Calculated properties

the gas-phase dissociative ionization e⁻ + As(iPr)Cl2 → AsCl2 + iPr⁺ + 2 e⁻ was studied in PBE0-D3(BJ)//ωB97X-D3(BJ) (remark: not checked against measurements), where its thermodynamic threshold energy at 0 K equals 9.78 eV. Within PBE0-D3(BJ)//ωB97X-D3(BJ), dissociative electron attachment to gas-phase AuBr₃ yielding Br⁻ and AuBr₂ (remark: not checked against measurements) is found to have a thermodynamic threshold energy at 0 K of -2.37 eV. the gas-phase ion-pair dissociation e⁻ + YOBr → YO⁺ + Br⁻ + e⁻ was studied in CCSD(T)//ωB97X-D3(BJ) (remark: not checked against measurements), where its thermodynamic threshold energy at 0 K equals 6.89 eV. the gas-phase electron-impact dissociative ionization e + LaCl₂Br → LaClBr⁺ + Cl + 2e was studied in CCSD(T)//ωB97X-D3(BJ) (remark: not checked against measurements), where its thermodynamic threshold energy at 0 K equals 11.24 eV. Within r²SCAN-D4//ωB97X-D3(BJ), the gas-phase electron-impact dissociative ionization e + MoI₅ → MoI₄⁺ + I + 2e (remark: not checked against measurements) is found to have a thermodynamic threshold energy at 0 K of 8.49 eV. Within PBE0-D3(BJ)//ωB97X-D3(BJ), the Ta(SiCl₃)Cl₃ + Cl⁺ + 2e⁻ channel in the electron ionization of gas-phase Ta(SiCl₃)Cl₄ (remark: not checked against measurements) is found to have a thermodynamic threshold energy at 0 K of 16.74 eV. the gas-phase dissociative electron attachment e⁻ + AgCl(C2H4) → Ag(C2H4)⁻ (as loosely held pieces) + Cl was studied in PBE0-D3(BJ)//ωB97X-D3(BJ) (remark: not checked against measurements), where its thermodynamic threshold energy at 0 K equals 3.02 eV. the gas-phase dissociative electron attachment e⁻ + SeOCl2 → SeCl2 + O⁻ was studied in B2GP-PLYP-D3(BJ)//ωB97X-D3(BJ) (remark: not checked against measurements), where its thermodynamic threshold energy at 0 K equals 2.29 eV. the gas-phase ion-pair dissociation e⁻ + SbHBr → SbH⁺ + Br⁻ + e⁻ was studied in CCSD(T)//ωB97X-D3(BJ) (remark: not checked against measurements), where its thermodynamic threshold energy at 0 K equals 7.89 eV. gas-phase negative ion formation via e⁻ + ReO₂H → ReO₂⁻ + H was studied in B2GP-PLYP-D3(BJ)//ωB97X-D3(BJ) (remark: not checked against measurements; a ground state's spin is unsure), where its thermodynamic threshold energy at 0 K equals 0.82 eV. Within ωB97M-V//ωB97X-D3(BJ), the gas-phase electron-impact dissociative ionization e + SnCl₃(NCO) → SnCl₂(NCO)⁺ + Cl + 2e (remark: not checked against measurements) is found to have a thermodynamic threshold energy at 0 K of 12.21 eV. Within ωB97M-V//ωB97X-D3(BJ), the gas-phase DEA channel BF₃(thf) + e⁻ → BF₂(thf)⁻ (weakly bound fragment complex) + F (thf: tetrahydrofuran) (remark: not checked against measurements) is found to have a thermodynamic threshold energy at 0 K of 6.49 eV. the gas-phase dissociative ionization e⁻ + Re(OMe) → Re + OCH3⁺ (rearranged) + 2 e⁻ was studied in PBE0-D3(BJ)//ωB97X-D3(BJ) (remark: not checked against measurements), where its thermodynamic threshold energy at 0 K equals 10.16 eV. the gas-phase ion-pair formation e⁻ + SiHBrI → SiHBr⁺ + I⁻ + e⁻ was studied in CCSD(T)//ωB97X-D3(BJ) (remark: not checked against measurements), where its thermodynamic threshold energy at 0 K equals 7.90 eV. Within r²SCAN-D4//ωB97X-D3(BJ), the gas-phase dissociative ionization e⁻ + GaMe3(C2H4) → GaMe3⁺ + C2H4 + 2 e⁻ (remark: not checked against measurements) is found to have a thermodynamic threshold energy at 0 K of 8.60 eV. dissociative electron attachment to gas-phase NbO(OH) yielding O⁻ and Nb(OH) was studied in ωB97M-V//ωB97X-D3(BJ) (remark: not checked against measurements), where its thermodynamic threshold energy at 0 K equals 5.91 eV.